Computed values

Task: estimate the r²SCAN result for Pd2Sc3Zn3 (space group #189).
Answer: nearest neighbours (Sc–Pd) 2.72 Å and nearest neighbours (Zn–Zn) 2.72 Å

Q: What does r²SCAN give for Ga4MgSn (space group #2)?
A: The nearest neighbours (Ga–Ga) is 2.57 Å, the nearest neighbours (Mg–Ga) is 2.74 Å and the nearest neighbours (Ga–Sn) is 2.83 Å.

Task: estimate the r2SCAN+rVV10 result for C19H16N2O (space group #2).
Answer: nearest neighbours (C–H) 1.08 Å, nearest neighbours (C–N) 1.15 Å, nearest neighbours (C–O) 1.23 Å and nearest neighbours (C–C) 1.34 Å

Q: What does r²SCAN give for Al2CoMn (space group #139)?
A: The nearest neighbours (Co–Al) is 2.55 Å and the nearest neighbours (Mn–Al) is 2.55 Å.

Q: What does r²SCAN give for IrNi (space group #166)?
A: The nearest neighbours (Ni–Ni) is 2.47 Å and the nearest neighbours (Ni–Ir) is 2.58 Å.

Task: estimate the r²SCAN result for LaRhSi2 (space group #11).
Answer: nearest neighbours (Rh–Si) 2.37 Å and nearest neighbours (La–Si) 3.08 Å

Q: What does r²SCAN give for Ag2Pt3 (space group #8)?
A: The nearest neighbours (Ag–Ag) is 2.78 Å and the nearest neighbours (Pt–Pt) is 2.78 Å.

Task: estimate the r2SCAN+rVV10 result for RhPtBi4 (space group P21/c).
Answer: nearest neighbours (Rh–Bi) 2.72 Å and nearest neighbours (Pt–Bi) 2.78 Å

Task: estimate the r²SCAN result for Ge2Pt4Sr (space group #136).
Answer: nearest neighbours (Pt–Ge) 2.55 Å and nearest neighbours (Sr–Ge) 3.08 Å

Q: What does r²SCAN give for CoK3Rh2Se6 (space group #12)?
A: The nearest neighbours (Co–Se) is 2.45 Å, the nearest neighbours (Rh–Se) is 2.53 Å and the nearest neighbours (K–Se) is 3.21 Å.

Task: estimate the r²SCAN result for CaLaMgSn (space group F-43m).
Answer: nearest neighbours (Ca–Mg) 3.37 Å, nearest neighbours (Ca–Sn) 3.37 Å and nearest neighbours (La–Mg) 3.37 Å

Q: What does r²SCAN give for Pd3Ge4 (space group R-3m)?
A: The nearest neighbours (Pd–Ge) is 2.51 Å.

Task: estimate the r²SCAN result for TiMnRh4Zn2 (space group P4/mmm).
Answer: nearest neighbours (Mn–Rh) 2.61 Å, nearest neighbours (Rh–Zn) 2.61 Å and nearest neighbours (Ti–Rh) 2.61 Å

Q: What does r²SCAN give for HgO6PtTe (space group #163)?
A: The nearest neighbours (Te–O) is 1.95 Å, the nearest neighbours (Pt–O) is 2.01 Å and the nearest neighbours (Hg–O) is 2.37 Å.

Q: What does r²SCAN give for Al4IrLaRh2 (space group #166)?
A: The nearest neighbours (Ir–Al) is 2.49 Å, the nearest neighbours (Rh–Al) is 2.53 Å and the nearest neighbours (La–Al) is 3.20 Å.

Task: estimate the r2SCAN+rVV10 result for Cl6GaNpRb2 (space group #2).
Answer: nearest neighbours (Np–Cl) 2.72 Å, nearest neighbours (Ga–Cl) 2.91 Å and nearest neighbours (Rb–Cl) 3.29 Å

Task: estimate the r²SCAN result for Pd5AuAl (space group P4/mmm).
Answer: nearest neighbours (Pd–Al) 2.47 Å and nearest neighbours (Pd–Au) 2.83 Å

Task: estimate the r²SCAN result for CeCuGeH (space group #164).
Answer: nearest neighbours (Cu–H) 1.66 Å, nearest neighbours (Ce–H) 2.43 Å, nearest neighbours (Cu–Ge) 2.43 Å and nearest neighbours (Ce–Ge) 3.05 Å

Q: What does r²SCAN give for IrMo2Ni (space group #25)?
A: The nearest neighbours (Mo–Ni) is 2.65 Å and the nearest neighbours (Mo–Ir) is 2.66 Å.

Task: estimate the r²SCAN result for Hf6PSn2 (space group #189).
Answer: nearest neighbours (Hf–P) 2.62 Å and nearest neighbours (Hf–Sn) 2.91 Å

Task: estimate the r2SCAN+U result for Fe2GeO9Sr3 (space group #164).
Answer: nearest neighbours (Ge–O) 1.89 Å, nearest neighbours (Fe–O) 1.93 Å and nearest neighbours (Sr–O) 2.71 Å

Task: estimate the r2SCAN+rVV10 result for CsTbCdSe3 (space group Cmcm).
Answer: nearest neighbours (Cd–Se) 2.59 Å, nearest neighbours (Tb–Se) 2.91 Å and nearest neighbours (Cs–Se) 3.60 Å

Q: What does r²SCAN give for Ga3In2Mg4 (space group #12)?
A: The nearest neighbours (Ga–Ga) is 2.75 Å, the nearest neighbours (Mg–Ga) is 2.98 Å and the nearest neighbours (Mg–In) is 3.03 Å.

Task: estimate the r²SCAN result for HNU (space group #166).
Answer: nearest neighbours (U–N) 2.26 Å and nearest neighbours (U–H) 2.36 Å